Calculated properties

- tetragonal LaVO4 [I41/amd], +3% biaxial strain in the (100) plane, other dimensions held: r²SCAN calculated minimum direct band gap 3.337 eV
- Co2GeSi [P2_1, No. 4], -0.5% uniaxial strain along [001]: GGA-PBE mean density of states in a window of roughly ±0.4 eV centred on E_F 0.446 states/eV per atom, E(ε) − E(0) 0.214 meV per atom, uniaxial normal stress (compression negative) -1.191 GPa